DFT results

GeS, free-standing 2D crystal, +1.5% uniaxial strain along a shortest lattice vector by r2SCAN meta-GGA (remark: without LO-TO splitting) => ω_max(Γ) 360 cm⁻¹
ordered Zr0.5Ti0.5O2 (space group I-4m2, no. 119), -3% uniaxial strain along [001] by CHGNet 0.3.0 (machine-learned potential) => wavenumber of the lowest-lying optical phonon at the Brillouin zone centre (negative if imaginary) -228.9 cm⁻¹